First-principles data

Q: What does AM05 give for Be<sub>2</sub>Sn<sub>2</sub>P<sub>2</sub>BiSb (No. 1) (remark: doubtful: it includes the strain energy of another functional's geometry)?
A: The mixing enthalpy with respect to Cc BeSnPBi and Cc BeSnPSb is 1.132 meV per atom.